We ran r²SCAN+U on the lithium chromium oxide Li3CrO4 (#19) and found that its K0 is 67 GPa.

When MgPd2Sn2 intermetallic (#164) (compare: elements) is calculated with DFT (PBEsol), the volume V from the PBE functional revised for solids (PBEsol) is 19.41 A^3/atom and the PBEsol formation energy is -0.577 eV/atom.

When the cesium tantalum chloride Cs2TaCl6 (#225) is calculated with DFT (r2SCAN), the K0 is 12 GPa.

We ran DFT (r2SCAN) on Ni5Pt2 intermetallic (#12) and found that its D_calc is 13.45 g/cc, its signed distance to the hull of all other phases (positive above) is 17 meV atom⁻¹, its cohesive energy is 5.02 eV/atom and its D(EF) is 1.06 per eV per atom.

When K4P2O6·4H2O (Cc) is calculated with r²SCAN+rVV10, the K0 is 37 GPa.

When the silver telluride AgTe2 (#12) is calculated with r²SCAN+rVV10, the D_calc is 7.38 g/cc, the signed distance to the hull of all other phases (positive above) is 46 meV atom⁻¹, the cohesive energy is 2.72 eV/atom and the D(EF) is 0.44 per eV per atom.

When Hf2Co17 intermetallic (#166) is calculated with DFT (r2SCAN), the E_f is -0.1 eV/atom.

We ran diffusion Monte Carlo on cohesion (with LDA's fixed nodes, against r²SCAN+rVV10) on the rubidium telluride RbTe4 (#14) and found that its DMC correction to the cohesive energy is -0.13 eV/atom.

We ran the RPA on formation and cohesion (on r²SCAN's orbitals) on Tc3Rh (P63/mmc) and found that its RPA cohesive energy is 6.79 eV/atom and its RPA energy of formation ΔEf is -0.177 eV/atom.

As measured, K2S2O6 (P321) has a density of 2.27 g/cm³ (hexagonal). When K2S2O6 (P321) is calculated with DFT (r2SCAN), the D_calc is 2.28 g/cc, the signed distance to the hull of all other phases (positive above) is 27 meV atom⁻¹ and the cohesive energy is 4.24 eV/atom.

When the copper tantalum fluoride CuTaF6 (#148) is calculated with r²SCAN+rVV10, the K0 is 27 GPa.

We ran DFT (r2SCAN) on TiCr2Ni9 intermetallic (#139) and found that its K0 is 197 GPa.

We ran hybrid DFT (HSE06) on the barium calcium bismuth fluoride BaCaBiF7 (#14) and found that its calculated direct band gap is 7.09 eV.

We ran DFT (r2SCAN) on PbTh2N2 (I4/mmm) and found that its K0 is 57 GPa.

When the (100) surface of LaBi (Fm-3m) is calculated with DFT (r2SCAN), the E_vac − EF is 3.8 eV.

When Sc5Al intermetallic (#65) is calculated with DFT (r2SCAN), the calculated Eg is 0.0 eV.